Compound & Space group & Case & Method & Result \\
\hline
ordered Si$_{0.25}$Ge$_{0.75}$ & P$\bar{4}$m2, tetragonal & - & DFT-LDA & volume 22 Å^3/atom \\
Mg2AsP7 & P1 & -1% uniaxial strain along [001] & DFT (PBEsol) & E(ε) − E(0) 0.669 meV atom⁻¹; uniaxial stress (tension positive) -1.056 GPa \\